Computed values

When chd adsorbed on Ru(0001) precovered with 2.9 PF3 per nm² (1.02 nm² cell, chd: 1,3-cyclohexadiene) is calculated with rev-vdW-DF2, the shortest C–Ru bond length between adsorbate and surface is 2.18 Å, the shortest H–Ru bond length between adsorbate and surface is 1.89 Å, the maximum C–C bond distance in the adsorbate is 1.53 Å and the adsorbate C–H bond length is 1.16 Å.